Crystal  Symmetry  Method  Result
Hf₂C  P3̄m1, no. 164  DFT-LDA  DOS within ~0.4 eV of E_F 0.737 states/eV per atom
CrHfC2  I41/amd  HSE06 hybrid DFT  DOS within ~0.4 eV of E_F 0.167 states/eV per atom; spin polarization ratio near the Fermi energy 47.39 %; largest local spin magnetic moment μ_spin 2.172 μB